First-principles data

cyclo-C(CHCH3)CHCHCHCH adsorbed on Rh(100) by optB88-vdW//rev-vdW-DF2 (remark: the same calculation in rev-vdW-DF2 missed its lab check on binding energies) -> Gibbs free energy change on adsorption (harmonic) at 200 °C and 10 Pa -2.46 eV, Gibbs free energy change on adsorption (harmonic) at 300 °C and 10 Pa -2.16 eV, Gibbs free energy change on adsorption (harmonic) at 400 °C and 10 Pa -1.86 eV
CH2CO on the mixed aluminum/ruthenium-terminated RuAl (110) surface by r²SCAN+rVV10//rev-vdW-DF2 (remark: the same calculation in rev-vdW-DF2 missed its lab check on binding energies; some starts fell apart, so it may be short-lived; the slab's lower magnetic state isn't used) -> Gibbs free energy change on adsorption (harmonic) at 200 °C and 10 Pa -1.01 eV, Gibbs free energy change on adsorption (harmonic) at 300 °C and 10 Pa -0.74 eV, Gibbs free energy change on adsorption (harmonic) at 400 °C and 10 Pa -0.46 eV
Al(CH2CHCH2)Cl2* on Al-terminated NiAl(100) by RPBE//rev-vdW-DF2 (remark: the same calculation in rev-vdW-DF2 missed its lab check on binding energies) -> Gibbs free energy change on adsorption (harmonic) at 200 °C and 10 Pa -0.43 eV, Gibbs free energy change on adsorption (harmonic) at 300 °C and 10 Pa -0.11 eV, Gibbs free energy change on adsorption (harmonic) at 400 °C and 10 Pa 0.20 eV
AlF* on Al-terminated Ni2Al3(10-11) by r²SCAN+rVV10//rev-vdW-DF2 (remark: the same calculation in rev-vdW-DF2 missed its lab check on binding energies) -> Gibbs free energy change on adsorption (harmonic) at 200 °C and 10 Pa -1.25 eV, Gibbs free energy change on adsorption (harmonic) at 300 °C and 10 Pa -1.02 eV, Gibbs free energy change on adsorption (harmonic) at 400 °C and 10 Pa -0.79 eV
Al(N(CH3)2)2(hfac) adsorbed on Al/Cu-terminated η2-CuAl(001) (axes b < c < a), hfac: hexafluoroacetylacetonate by rev-vdW-DF2 (remark: this method missed its lab check on binding energies) -> Gibbs free energy change on adsorption (harmonic) at 200 °C and 10 Pa -2.06 eV, Gibbs free energy change on adsorption (harmonic) at 300 °C and 10 Pa -1.70 eV, Gibbs free energy change on adsorption (harmonic) at 400 °C and 10 Pa -1.35 eV
Al(CH3)ClI adsorbed on the Al/Cu-terminated (101) surface of θ-CuAl2 by RPBE//rev-vdW-DF2 (remark: the same calculation in rev-vdW-DF2 missed its lab check on binding energies) -> Gibbs free energy change on adsorption (harmonic) at 200 °C and 10 Pa 0.65 eV, Gibbs free energy change on adsorption (harmonic) at 300 °C and 10 Pa 0.92 eV, Gibbs free energy change on adsorption (harmonic) at 400 °C and 10 Pa 1.18 eV
ScCp3 adsorbed on Sc/Si-terminated ScSi(010) (axes c < a < b) by optB88-vdW//rev-vdW-DF2 (remark: the same calculation in rev-vdW-DF2 missed its lab check on binding energies; an adsorbate's ring lies on the surface, and has nearly left its metal) -> Gibbs free energy change on adsorption (harmonic) at 200 °C and 10 Pa -0.76 eV, Gibbs free energy change on adsorption (harmonic) at 300 °C and 10 Pa -0.47 eV, Gibbs free energy change on adsorption (harmonic) at 400 °C and 10 Pa -0.18 eV
Al(CH3)BrCl* on Al-terminated D0₂₃ (tI16) ZrAl3(110) by r²SCAN+rVV10//rev-vdW-DF2 (remark: the same calculation in rev-vdW-DF2 missed its lab check on binding energies) -> Gibbs free energy change on adsorption (harmonic) at 200 °C and 10 Pa -0.76 eV, Gibbs free energy change on adsorption (harmonic) at 300 °C and 10 Pa -0.49 eV, Gibbs free energy change on adsorption (harmonic) at 400 °C and 10 Pa -0.23 eV
C6H6 adsorbed on Si/Ti-terminated C54-TiSi2(131) (axes a < b < c) by rev-vdW-DF2 (remark: this method missed its lab check on binding energies) -> Gibbs free energy change on adsorption (harmonic) at 200 °C and 10 Pa -0.19 eV, Gibbs free energy change on adsorption (harmonic) at 300 °C and 10 Pa 0.07 eV, Gibbs free energy change on adsorption (harmonic) at 400 °C and 10 Pa 0.32 eV
CHCCCH adsorbed on the Ir (100) facet by rev-vdW-DF2 (remark: this method missed its lab check on binding energies) -> Gibbs free energy change on adsorption (harmonic) at 200 °C and 10 Pa -3.80 eV, Gibbs free energy change on adsorption (harmonic) at 300 °C and 10 Pa -3.51 eV, Gibbs free energy change on adsorption (harmonic) at 400 °C and 10 Pa -3.22 eV
Al(Me-amd)(CH3CH(CH2)CH3)2 on the mixed Al/Co termination of CoAl(110), Me-amd: N,N'-dimethylacetamidinate by r²SCAN+rVV10//rev-vdW-DF2 (remark: the same calculation in rev-vdW-DF2 missed its lab check on binding energies; the program warned about an electronic state; the slab's lower magnetic state isn't used) -> Gibbs free energy change on adsorption (harmonic) at 400 °C and 10 Pa -0.04 eV
Mo(CO)6 adsorbed on Mo/Si-terminated tetragonal MoSi2(110) by rev-vdW-DF2 (remark: this method missed its lab check on binding energies) -> Gibbs free energy change on adsorption (harmonic) at 200 °C and 10 Pa 0.19 eV, Gibbs free energy change on adsorption (harmonic) at 300 °C and 10 Pa 0.47 eV, Gibbs free energy change on adsorption (harmonic) at 400 °C and 10 Pa 0.75 eV
CH3Br* on Si-terminated Mo5Si3(110) by rev-vdW-DF2 (remark: this method missed its lab check on binding energies) -> Gibbs free energy change on adsorption (harmonic) at 200 °C and 10 Pa 0.52 eV, Gibbs free energy change on adsorption (harmonic) at 300 °C and 10 Pa 0.74 eV, Gibbs free energy change on adsorption (harmonic) at 400 °C and 10 Pa 0.96 eV
adsorbed BH2N(C(CH3)(NCH3))(CH3) on the (111) surface of nickel by optB88-vdW//rev-vdW-DF2 (remark: the same calculation in rev-vdW-DF2 missed its lab check on binding energies; a lower, chelated state may have been missed) -> Gibbs free energy change on adsorption (harmonic) at 400 °C and 10 Pa -0.18 eV
BHF2 adsorbed on Pt(111) by optB88-vdW//rev-vdW-DF2 (remark: the same calculation in rev-vdW-DF2 missed its lab check on binding energies; some starts fell apart, so it may be short-lived) -> Gibbs free energy change on adsorption (harmonic) at 200 °C and 10 Pa 0.87 eV, Gibbs free energy change on adsorption (harmonic) at 300 °C and 10 Pa 1.07 eV, Gibbs free energy change on adsorption (harmonic) at 400 °C and 10 Pa 1.26 eV
SiF2I2/HfSi(210) adsorption system (Si-terminated surface, crystal axes chosen so that b < c < a) by RPBE//rev-vdW-DF2 (remark: the same calculation in rev-vdW-DF2 missed its lab check on binding energies; an adsorbate has partly split) -> Gibbs free energy change on adsorption (harmonic) at 200 °C and 10 Pa 0.61 eV, Gibbs free energy change on adsorption (harmonic) at 300 °C and 10 Pa 0.87 eV, Gibbs free energy change on adsorption (harmonic) at 400 °C and 10 Pa 1.12 eV
SiCl2F2 adsorbed on Si-terminated ZrSi2(021) (axes c < a < b) by r²SCAN+rVV10//rev-vdW-DF2 (remark: the same calculation in rev-vdW-DF2 missed its lab check on binding energies) -> Gibbs free energy change on adsorption (harmonic) at 200 °C and 10 Pa 0.88 eV, Gibbs free energy change on adsorption (harmonic) at 300 °C and 10 Pa 1.11 eV, Gibbs free energy change on adsorption (harmonic) at 400 °C and 10 Pa 1.34 eV
TiCl3 on the mixed silicon/titanium-terminated Ti5Si3 (0001) surface by optB88-vdW//rev-vdW-DF2 (remark: the same calculation in rev-vdW-DF2 missed its lab check on binding energies; the program warned about an electronic state) -> Gibbs free energy change on adsorption (harmonic) at 200 °C and 10 Pa -2.85 eV, Gibbs free energy change on adsorption (harmonic) at 300 °C and 10 Pa -2.57 eV, Gibbs free energy change on adsorption (harmonic) at 400 °C and 10 Pa -2.29 eV